When a neutral vacant Ca site in Ca4InSb [No. 123] (supercell of 24 atoms) is calculated with r²SCAN, the average outward displacement of the defect's nearest neighbors is -0.089 Å and the maximum host-atom displacement Δr_max is 0.300 Å.
We ran r²SCAN on a neutral vacant Y site in LaYRu4 [No. 216] (supercell of 24 atoms) and found that its average outward displacement of the defect's nearest neighbors is 0.034 Å and its maximum host-atom displacement Δr_max is 0.627 Å.
When a neutral Ru-on-Pt antisite (5-fold site) in Y2RuPt3Ga4 [P-4m2] (40-atom cell) is calculated with r²SCAN, the average outward displacement of the defect's nearest neighbors is -0.026 Å and the maximum host-atom displacement Δr_max is 0.057 Å.
When a neutral Mg vacancy in MgSe2 [Pnnm] (24-atom cell) is calculated with r²SCAN, the average outward displacement of the defect's nearest neighbors is -0.039 Å and the maximum host-atom displacement Δr_max is 0.104 Å.
When a neutral vacant Al site (site 1 of 2) in V12Al3Sn [No. 47] (supercell of 32 atoms) is calculated with r²SCAN, the average outward displacement of the defect's nearest neighbors is -0.050 Å and the maximum host-atom displacement Δr_max is 0.118 Å.
We ran r²SCAN on a neutral Al-on-Ba antisite in BaAu2GaAl [No. 119] (supercell of 25 atoms) and found that its average outward displacement of the defect's nearest neighbors is 0.005 Å and its maximum host-atom displacement Δr_max is 0.445 Å.
When a neutral vacant I site in Ag2H2OFI [No. 4] (supercell of 28 atoms) is calculated with PBEsol, the average outward displacement of the defect's nearest neighbors is 0.038 Å and the maximum host-atom displacement Δr_max is 0.246 Å.
We ran r²SCAN on a neutral Ta-on-Al antisite (site 1 of 2) in TaPt12Al3 [No. 123] (supercell of 32 atoms) and found that its average outward displacement of the defect's nearest neighbors is 0.003 Å and its maximum host-atom displacement Δr_max is 0.110 Å.
We ran r²SCAN on a neutral Ti-on-Ru antisite (next to 8 Ru and 4 Ti) in TiNbRu6 [No. 123] (supercell of 32 atoms) and found that its average outward displacement of the defect's nearest neighbors is 0.043 Å and its maximum host-atom displacement Δr_max is 0.190 Å.
When a neutral Ag-on-Al antisite (site 3 of 3) in Y2AgAl8 [P4/mmm] (33-atom cell) is calculated with r²SCAN, the average outward displacement of the defect's nearest neighbors is 0.006 Å and the maximum host-atom displacement Δr_max is 0.104 Å.
When a neutral vacant Ni site in Ni2Si3 [No. 194] (supercell of 40 atoms) is calculated with r²SCAN, the average outward displacement of the defect's nearest neighbors is -0.040 Å and the maximum host-atom displacement Δr_max is 0.245 Å.
When a neutral Au-on-Zn antisite in SrAuZn2Ga [I4mm] (25-atom cell) is calculated with r²SCAN, the average outward displacement of the defect's nearest neighbors is 0.086 Å and the maximum host-atom displacement Δr_max is 0.161 Å.
When a neutral vacant Ba site (site 1 of 3) in Ba5Ga2Sb [No. 69] (supercell of 32 atoms) is calculated with r²SCAN, the average outward displacement of the defect's nearest neighbors is 0.220 Å and the maximum host-atom displacement Δr_max is 0.299 Å.
We ran r²SCAN on a neutral vacant S site in NaBaAgSnS4 [No. 82] (supercell of 32 atoms) and found that its average outward displacement of the defect's nearest neighbors is -0.160 Å and its maximum host-atom displacement Δr_max is 0.474 Å.
When a neutral vacant Bi site in NiBiAsO5 [No. 2] (supercell of 32 atoms) is calculated with r²SCAN, the average outward displacement of the defect's nearest neighbors is 0.119 Å and the maximum host-atom displacement Δr_max is 0.307 Å.
We ran PBEsol on a neutral Hg-on-Se antisite (next to 4 Hg) in CdHg5Se2Te4 [Cm] (36-atom cell) and found that its average outward displacement of the defect's nearest neighbors is 0.189 Å and its maximum host-atom displacement Δr_max is 0.506 Å.
We ran r²SCAN on a neutral vacant La site (next to 2 P, 1 Sn and 3 Te) in La4SnPTe2 [No. 10] (supercell of 32 atoms) and found that its average outward displacement of the defect's nearest neighbors is 0.098 Å and its maximum host-atom displacement Δr_max is 0.235 Å.
We ran r²SCAN on a neutral N-on-C antisite in Hf2Nb4CN5 [No. 156] (supercell of 48 atoms) and found that its average outward displacement of the defect's nearest neighbors is 0.013 Å and its maximum host-atom displacement Δr_max is 0.027 Å.
When a neutral vacant Ga site in In3Ga4AlAs8 [No. 38] (supercell of 32 atoms) is calculated with PBEsol, the average outward displacement of the defect's nearest neighbors is -0.249 Å and the maximum host-atom displacement Δr_max is 0.441 Å.
When a neutral vacant Y site (next to 3 In, 3 Sn and 2 Y) in Y10In3Sn3 [No. 189] (supercell of 32 atoms) is calculated with r²SCAN, the average outward displacement of the defect's nearest neighbors is -0.041 Å and the maximum host-atom displacement Δr_max is 0.183 Å.
When a neutral vacant W site in Rb2WClBr5 [No. 107] (supercell of 36 atoms) is calculated with r²SCAN, the average outward displacement of the defect's nearest neighbors is 0.477 Å and the maximum host-atom displacement Δr_max is 0.638 Å.
We ran HSE06 on a neutral Zn-on-Cd antisite (site 1 of 3) in Cd3ZnSe3Te [No. 6] (supercell of 32 atoms) and found that its average outward displacement of the defect's nearest neighbors is -0.149 Å and its maximum host-atom displacement Δr_max is 0.151 Å.
When a neutral Mo vacancy in WMoCrC3 [P3m1] (24-atom cell) is calculated with r²SCAN, the average outward displacement of the defect's nearest neighbors is 0.081 Å and the maximum host-atom displacement Δr_max is 0.099 Å.
We ran r²SCAN on a neutral Na vacancy (site 2 of 2) in KNa2YI6 [R3] (30-atom cell) and found that its average outward displacement of the defect's nearest neighbors is 0.005 Å and its maximum host-atom displacement Δr_max is 0.057 Å.
When a neutral Pb-on-Cd antisite (next to 6 Te) in Pb6Cd2SeTe7 [Pm] (32-atom cell) is calculated with r²SCAN, the average outward displacement of the defect's nearest neighbors is 0.128 Å and the maximum host-atom displacement Δr_max is 0.135 Å.
We ran r²SCAN on a neutral vacant N site (site 3 of 7) in InGa7N7As [No. 6] (supercell of 32 atoms) and found that its average outward displacement of the defect's nearest neighbors is -0.120 Å and its maximum host-atom displacement Δr_max is 0.641 Å.
When a neutral C-on-Zn antisite in Mn3ZnC2 [No. 194] (supercell of 48 atoms) is calculated with PBEsol, the average outward displacement of the defect's nearest neighbors is -0.039 Å and the maximum host-atom displacement Δr_max is 0.249 Å.
We ran r²SCAN on a neutral La-on-Y antisite (site 1 of 2) in La2Y3ScTe6 [P-1] (36-atom cell) and found that its average outward displacement of the defect's nearest neighbors is 0.102 Å and its maximum host-atom displacement Δr_max is 0.118 Å.
When a neutral vacant Ga site (site 1 of 3) in InGa3Al3N7 [No. 160] (supercell of 42 atoms) is calculated with r²SCAN, the average outward displacement of the defect's nearest neighbors is 0.224 Å and the maximum host-atom displacement Δr_max is 0.234 Å.
When a neutral vacant Pd site (site 4 of 4) in Pd9Au2Ag [No. 123] (supercell of 24 atoms) is calculated with r²SCAN, the average outward displacement of the defect's nearest neighbors is -0.033 Å and the maximum host-atom displacement Δr_max is 0.099 Å.
We ran r²SCAN on a neutral vacant O site (3-fold site) in Al3PO7 [No. 160] (supercell of 33 atoms) and found that its average outward displacement of the defect's nearest neighbors is -0.063 Å and its maximum host-atom displacement Δr_max is 0.070 Å.
We ran r²SCAN on a neutral vacant Ca site in CaCoGa4 [No. 11] (supercell of 24 atoms) and found that its average outward displacement of the defect's nearest neighbors is -0.086 Å and its maximum host-atom displacement Δr_max is 0.218 Å.